We ran PET-OMat-S (machine-learned potential) on WMo3N4 (space group P2/m) and found that its compression modulus is 347 GPa. We ran PET-MAD-S 1.6 (machine-learned potential) on OsPSb (space group Pmn21, orthorhombic) and found that its compression modulus is 148 GPa. We ran PET-MAD-S 1.6 (machine-learned potential) on In2AlAs2Sb (space group P3m1) and found that its compression modulus is 54 GPa. We ran DFT (LDA) on face-centered cubic palladium and found that its compression modulus is 234 GPa. When it is measured, the bulk modulus is 195 GPa. When Hf2SSe3 (space group P3m1, trigonal) is calculated with r²SCAN+rVV10, the compression modulus is 36 GPa. When KAlHf2O6 (space group Amm2, orthorhombic) is calculated with MACE-MPA-0 (machine-learned potential), the compression modulus is 59 GPa. We ran PET-OMAD-S (machine-learned potential) on Sc3Ga3WO12 (space group R3, rhombohedral) and found that its compression modulus is 144 GPa. When Mo (space group Im-3m) is calculated with DFT (r2SCAN), the compression modulus is 272 GPa. When it is measured, the bulk modulus is 261 GPa (fiber). When Cr2Ni3Zn (space group P4/mmm, tetragonal) is calculated with MACE-MPA-0 (machine-learned potential), the compression modulus is 166 GPa. We ran SevenNet-l3i5 (machine-learned potential) on MgZnSe2 (space group Cmmm, orthorhombic) and found that its compression modulus is 45 GPa. We ran DFT (PBE) on lonsdaleite germanium and found that its compression modulus is 60 GPa. Measurements on Ge (Fd-3m) find a bulk modulus of 77.2 GPa. We ran DFT (PBE) on Al3BAs4 (space group P-43m, cubic) and found that its compression modulus is 77 GPa.